First-principles data

1. In<sub>5</sub>N<sub>2</sub>P<sub>3</sub> in Cm: BLYP DOS within ~0.2 eV of E<sub>F</sub> 0.091 states/eV per atom
2. Fe<sub>2</sub>CuAl in Pmmm: DFT-PBE DOS within ~0.2 eV of E<sub>F</sub> 0.557 states/eV per atom, mean Fermi speed 3.697 10⁵ m/s, spin polarization P close to the Fermi level -29.81 %, maximum atom-resolved spin moment 2.191 Bohr magnetons
3. HfZrNbTe<sub>6</sub> in P3m1: PBE+D3(BJ) DOS within ~0.2 eV of E<sub>F</sub> 0.495 states/eV per atom
4. Li<sub>2</sub>TaO<sub>2</sub> in P-3m1, +3% shear strain between [010] and [100]: vdW-DF-cx (remark: doubtful) DOS within ~0.2 eV of E<sub>F</sub> 0.158 states/eV per atom
5. MoSiC<sub>2</sub> in P6<sub>3</sub>mc, -1% biaxial strain in the (0001) plane: DFT (LDA) DOS within ~0.2 eV of E<sub>F</sub> 0.379 states/eV per atom
6. AgInBi in Imm2, +1% uniaxial strain along [010]: DFT-r2SCAN DOS within ~0.2 eV of E<sub>F</sub> 0.403 states/eV per atom, mean Fermi speed 10.08 10⁵ m/s, uniaxial stress (tension positive) 0.266 GPa
7. gallium-I, -0.5% biaxial strain in the (100) plane: DFT-PBEsol DOS within ~0.2 eV of E<sub>F</sub> 0.225 states/eV per atom, mean Fermi speed 7.914 10⁵ m/s
8. KGaCuAs<sub>2</sub> in P-4m2: MS2 (remark: doubtful) DOS within ~0.2 eV of E<sub>F</sub> 0.188 states/eV per atom
9. ordered NiSi<sub>0.25</sub>Ge<sub>0.75</sub> in Pm, -0.8% biaxial strain in the (100) plane: DFT-PBEsol DOS within ~0.2 eV of E<sub>F</sub> 0.288 states/eV per atom, strain-induced change in total energy 0.918 meV per atom, mean in-plane normal stress in the tension-positive convention -1.137 GPa
10. Li<sub>3</sub>ZnSn in R3m, +2.4% uniaxial strain along [0001]: DFT-PBEsol DOS within ~0.2 eV of E<sub>F</sub> 0.216 states/eV per atom
11. FeNiP<sub>2</sub>Br<sub>2</sub> in Pm, -1.2% biaxial strain in the (001) plane: DFT-PBEsol DOS within ~0.2 eV of E<sub>F</sub> 0.539 states/eV per atom, strain-induced change in total energy 2.208 meV per atom, mean in-plane normal stress in the tension-positive convention -1.679 GPa
12. PbGe2C in P3m1, -3% biaxial strain in the (0001) plane, other dimensions held: optB88-vdW DOS within ~0.2 eV of E<sub>F</sub> 0.431 states/eV per atom, mean Fermi speed 5.847 10⁵ m/s
13. Hf<sub>2</sub>Nb in P-3m1: DFT-PBEsol DOS within ~0.2 eV of E<sub>F</sub> 0.876 states/eV per atom
14. Sn2Pb3Si3 in Cm: optB88-vdW DOS within ~0.2 eV of E<sub>F</sub> 0.248 states/eV per atom
15. gamma-titanium aluminide in P4/mmm, -1% uniaxial strain along [100]: DFT-PBEsol DOS within ~0.2 eV of E<sub>F</sub> 0.898 states/eV per atom, mean Fermi speed 3.749 10⁵ m/s, strain-induced change in total energy 1.096 meV per atom, uniaxial stress (tension positive) -1.761 GPa
16. LaAg<sub>2</sub> in P6/mmm: DFT-PBEsol DOS within ~0.2 eV of E<sub>F</sub> 0.883 states/eV per atom, mean Fermi speed 4.201 10⁵ m/s
17. GaBAsSb in R3m: DFT-r2SCAN DOS within ~0.2 eV of E<sub>F</sub> 0.333 states/eV per atom, mean Fermi speed 9.458 10⁵ m/s
18. ordered GaP<sub>0.5</sub>Sb<sub>0.5</sub> in P3m1, +2% biaxial strain in the (0001) plane: PBE+D3 DOS within ~0.2 eV of E<sub>F</sub> 0.062 states/eV per atom
19. SrPbRu2O6 in I-42m: optB88-vdW DOS within ~0.2 eV of E<sub>F</sub> 0.591 states/eV per atom, spin polarization P close to the Fermi level -23.21 %, maximum atom-resolved spin moment 0.929 Bohr magnetons
20. D023 hafnium trialuminide in I4/mmm, +2% biaxial strain in the (110) plane: LDA (VWN) DOS within ~0.2 eV of E<sub>F</sub> 0.281 states/eV per atom
21. IrPd<sub>3</sub>Si<sub>4</sub> in Pm: DFT-r2SCAN DOS within ~0.2 eV of E<sub>F</sub> 0.221 states/eV per atom
22. ReTa<sub>4</sub>S<sub>10</sub>, two-dimensional (2D) nanosheet: r2SCAN+SOC DOS within ~0.2 eV of E<sub>F</sub> 0.444 states/eV per atom
23. V2CSi in R-3m, +2.25% biaxial strain in the (0001) plane, other dimensions held: PW91 (remark: doubtful: the average over energy may be far from the value at the Fermi level itself, and can even change the other way) DOS within ~0.2 eV of E<sub>F</sub> 1.036 states/eV per atom
24. Li<sub>3</sub>Ge in Fm-3m: DFT-PBE DOS within ~0.2 eV of E<sub>F</sub> 0.335 states/eV per atom, mean Fermi speed 7.492 10⁵ m/s, polycrystalline shear modulus in the Voigt-Reuss-Hill approximation 23.33 GPa, E<sub>Hill</sub> 56.62 GPa, elastic stiffness constant C<sub>11</sub> 45.05 GPa, elastic stiffness constant C<sub>12</sub> 26.88 GPa
25. IrPtSi<sub>2</sub> in P2<sub>1</sub>/m, +0.75% biaxial strain in the (100) plane: RPBE DOS within ~0.2 eV of E<sub>F</sub> 0.134 states/eV per atom
26. Sn<sub>5</sub>Ge in F222, -2% biaxial strain in the (001) plane: DFT-PBEsol DOS within ~0.2 eV of E<sub>F</sub> 0.443 states/eV per atom, strain-induced change in total energy 7.077 meV per atom, mean in-plane normal stress in the tension-positive convention -2.181 GPa
27. CrMoN2 in Pmm2, -0.5% biaxial strain in the (001) plane: DFT-PBE DOS within ~0.2 eV of E<sub>F</sub> 0.646 states/eV per atom, mean Fermi speed 3.382 10⁵ m/s, strain-induced change in total energy 1.195 meV per atom, mean in-plane normal stress in the tension-positive convention -4.003 GPa
28. rutile molybdenum dioxide: PW91 DOS within ~0.2 eV of E<sub>F</sub> 0.360 states/eV per atom, spin polarization P close to the Fermi level 43.38 %, maximum atom-resolved spin moment 1.608 Bohr magnetons
29. KFe<sub>2</sub>Sb<sub>2</sub> in I4/mmm: WC (remark: doubtful) DOS within ~0.2 eV of E<sub>F</sub> 0.415 states/eV per atom
30. TiHfCN in P4/mmm, -2.4% biaxial strain in the (100) plane, other dimensions held: DFT-PBEsol DOS within ~0.2 eV of E<sub>F</sub> 0.284 states/eV per atom, mean Fermi speed 6.849 10⁵ m/s, strain-induced change in total energy 28.77 meV per atom, mean in-plane normal stress in the tension-positive convention -18.56 GPa
31. HfSi<sub>3</sub>C<sub>2</sub>Ge<sub>2</sub> in P3m1: DFT (LDA) DOS within ~0.2 eV of E<sub>F</sub> 0.336 states/eV per atom
32. MnPt<sub>3</sub> in Pm-3m, on the lattice of MnCo3: DFT-PBEsol DOS within ~0.2 eV of E<sub>F</sub> 1.062 states/eV per atom, maximum atom-resolved spin moment 0.000 Bohr magnetons; vs lab value: unstrained MnPt3 (Cu3Au type, Pm-3m): ordered moment 3.64 μB (for Mn, ordered state)